[PBE] ZrVNi in Cmcm: volume = 15.4 Å³/atom
[r²SCAN+U+rVV10] MnScO3 in R3m, rhombohedral (remark: the magnetic order is undecided): net spin moment = 0.00 μB per atom
[rev-vdW-DF2] K2NaGaP2 in Ibam: E_form = -0.50 eV/atom
[r²SCAN] CaCrN in P42/mmc: mass density = 3.59 g/cm^3, decomposition energy (negative if stable) = 187 meV per atom, cohesive energy = 4.11 eV/atom, density of states at the Fermi level = 0.35 per eV per atom